Calculated properties

Cd2ZnS3 [C2], (100) surface, 6.0 Å film
functional: DFT (r2SCAN)
ionisation energy: 6.22 eV

Sn$_{2}$S$_{3}$Se, two-dimensional crystal
functional: DFT-PBEsol
ionisation energy: 6.21 eV

indium(II) telluride [R3m, #160], two-dimensional crystal, layer count 3
functional: r2SCAN+D3(BJ)
remark: doubtful
ionisation energy: 5.12 eV

Mo2SeTe3 [P21/m], sheet, 1 layer
functional: DFT-PBEsol
remark: doubtful
ionisation energy: 5.16 eV

α-PbF2 [Pnma], (010) surface, 3.9 Å film
functional: DFT (r2SCAN)
ionisation energy: 7.12 eV

In$_{3}$PAs$_{2}$(010) surface [Imm2, #44], 6.4 Å thin film
functional: PW91
ionisation energy: 4.96 eV

ditantalum pentoxide(010) surface [Cmmm, #65], 19.5 Å thin film
functional: DFT-PBEsol
ionisation energy: 5.65 eV

WSSe [P-3m1], sheet, 1 layer
functional: vdW-DF-cx
remark: doubtful
ionisation energy: 5.18 eV